DFT results

| Formula | System | Functional | Remark | Result |
|---|---|---|---|---|
| amorphous mixed oxide of indium, gallium and zinc in the atomic proportions 1:1:4 | O atom (bonded to 1 In and 2 Ga; 3.02 Å from the defect) at an O vacancy holding one H (charge +1; as H on metal; the missing O was bonded to 1 Ga and 2 Zn; nearest metals Zn at 1.9 Å, Ga at 1.9 Å, Zn at 2.3 Å, Zn at 3.5 Å and In at 3.6 Å) | r2SCAN | such values missed their lab check; a learned potential made the glass | ¹⁷O NMR quadrupolar coupling parameter C_Q 5.15 MHz; asymmetry parameter of the nuclear quadrupole interaction 0.48 |
| InGaZnO4 in the amorphous state | O atom (bonded to 3 In and 1 Zn; 2.76 Å from the defect) at an O vacancy holding two H (charge 0; as two H on metals; the missing O was bonded to 3 In and 1 Zn; nearest metals In at 2.1 Å, In at 2.3 Å, Zn at 2.3 Å, In at 2.4 Å and Zn at 2.9 Å) | LAK on r2SCAN geometries | such values missed their lab check; a learned potential made the glass; includes a lasting rearrangement of the glass | ¹⁷O NMR quadrupolar coupling parameter C_Q 1.50 MHz |
| Ga2O3 in the amorphous state | O atom (neighbours Ga at 1.87 Å (which has 4 O), Ga at 1.88 Å (5 O), Ga at 1.89 Å (4 O); 2.4 Å from the defect) at an O vacancy (charge 0; the missing O was bonded to 4 Ga; nearest metals Ga at 1.5 Å, Ga at 1.8 Å, Ga at 2.3 Å, Ga at 2.3 Å and Ga at 3.4 Å) | LAK on r2SCAN geometries | such values missed their lab check; a learned potential made the glass | ¹⁷O NMR quadrupolar coupling parameter C_Q 6.92 MHz; asymmetry parameter of the nuclear quadrupole interaction 0.15 |
| amorphous oxide of In and Ga in the atomic ratio 1:2 | O atom (bonded to 1 In and 2 Ga at 1.87 to 2.21 Å), pristine, quenched model 2 | r2SCAN with semicore states | such values missed their lab check; a learned potential made the glass | ¹⁷O NMR quadrupolar coupling parameter C_Q 4.23 MHz |